Computed values

RbLiTeCl6 (space group P312) by PBEsol => C$_{33}$ 15.29 GPa, C$_{44}$ 6.32 GPa, VRH Poisson's ratio 0.313, longitudinal wave velocity of the polycrystalline aggregate 2.817 km/s, transverse sound velocity v$_{t}$ of the polycrystalline aggregate 1.471 km/s, Debye characteristic temperature from elastic data 156.7 K
Be5Ti (space group P6/mmm), on the lattice of Be5Zr by r2SCAN => near-Fermi-level density of states (DOS, window half-width ≈ 0.2 eV) 0.326 states/eV per atom
Pd$_{3}$Zn$_{2}$Al (space group Cmmm), in the Cu$_{3}$Zn$_{2}$Al lattice by HSE06 => lowest Γ-point phonon frequency excluding acoustic modes (imaginary reported as negative) 41.79 cm⁻¹
YRe$_{2}$Ga$_{2}$C (space group P4/mmm) by WC => near-Fermi-level density of states (DOS, window half-width ≈ 0.2 eV) 0.444 states/eV per atom
Sc$_{4}$Mn$_{5}$RuSn$_{2}$ (space group C2/m) by HSE06 => ΔE$_{f}$ -0.2 eV per atom
MnZnGa (space group P4/nmm) by r2SCAN => near-Fermi-level density of states (DOS, window half-width ≈ 0.2 eV) 0.503 states/eV per atom, spin polarization near the Fermi level -24.17 %, largest local spin magnetic moment μ$_{spin}$ 3.294 Bohr magnetons
half-Heusler GdPdSb by PBEsol => ΔE$_{f}$ -1.1 eV per atom
CuPd (space group P3m1), in the RhPd lattice by HSEsol+SOC => near-Fermi-level density of states (DOS, window half-width ≈ 0.2 eV) 0.409 states/eV per atom, average electron speed at the Fermi level 7.521 10⁵ m/s
GaAlN$_{2}$ (space group R3m) by mBJ => electron effective mass m* 0.29 mₑ
Al$_{4}$GaN$_{5}$ (space group Immm) by r2SCAN => m$_{h}$* (harmonic average over directions) 0.670 mₑ
WNi$_{2}$Al (space group P4/mmm) by PBEsol => volume per atom 12 Å^3/atom
Ag2CdGeS4 (space group I-42m), -2% uniaxial strain along [100] by r2SCAN => lowest Γ-point phonon frequency excluding acoustic modes (imaginary reported as negative) 33.81 cm⁻¹
TaCo$_{3}$S$_{4}$ (space group P-43m) by LDA (remark: not the ground state) => near-Fermi-level density of states (DOS, window half-width ≈ 0.2 eV) 1.141 states/eV per atom, spin polarization near the Fermi level -47.49 %, largest local spin magnetic moment μ$_{spin}$ 1.616 Bohr magnetons
Y$_{6}$C$_{2}$NO$_{3}$ (space group C2/m), 6 GPa by r2SCAN => unit-cell edge length a 5.966 Å, unit-cell parameter b 10.34 Å, c-axis lattice parameter 5.933 Å, density ρ 5.969 g/cm^3, mean nearest-neighbor separation 2.417 Å, distance from oxygen to the closest atom in its first coordination shell 2.451 Å
TaGa$_{2}$Al$_{3}$ (space group P-4m2) by HSE06 => near-Fermi-level density of states (DOS, window half-width ≈ 0.4 eV) 0.355 states/eV per atom
In$_{2}$HfZn$_{3}$ (space group P4/mmm) by mBEEF => near-Fermi-level density of states (DOS, window half-width ≈ 0.2 eV) 0.355 states/eV per atom